Calculated properties

Formula & Functional & Remark & Hole barrier [eV] \\
\hline
amorphous Al₂O₃–Pt₃Ni interface & r2SCAN with HSE06 band edges & a learned potential made the glass; doubtful & 3.26 \\
amorphous HfO₂–AlPb interface & r2SCAN with HSE06 band edges & a learned potential made the glass; doubtful & 4.23 \\
amorphous SiO₂–Ni₃Ta interface & r2SCAN with HSE06 band edges & a learned potential made the glass; doubtful & 4.91 \\
amorphous SiO₂–Os₃Lu interface & r2SCAN with HSE06 band edges & a learned potential made the glass; doubtful & 5.56 \\
amorphous ZrO₂–AuIr interface & r2SCAN with HSE06 band edges & a learned potential made the glass; doubtful & 3.18 \\
amorphous ZrO₂–Ti₃Y interface & r2SCAN with HSE06 band edges & a learned potential made the glass; doubtful & 4.32 \\
film of Fe₂B (101) on PbS (110) & r2SCAN+rVV10 with HSE06 band edges & this method failed a lab check: a barrier's change between two metals on one substrate & 0.685 \\
Pt3Nb on amorphous ZrO2 & r2SCAN with HSE06 band edges & a learned potential made the glass; doubtful & 3.26 \\